DFT results

compound; symmetry; system; functional; mean-field Néel temperature T_N from energy mapping [K]; Weiss constant from a fit to ordered spin states [K]; spin-wave bandwidth (total-energy mapping method) [meV]; magnon speed from a fit to the energies of magnetic configurations [km s⁻¹]
Mg₃MnTe₄ (magnesium manganese telluride); P4̄m2; transition: Néel; r2SCAN fit to orders; 187; -206; 20; 9.0
YMoO₃ (yttrium molybdenum oxide); Pnma; transition: Néel; r2SCAN+U fit to orders; 241; -250; 42; 16.9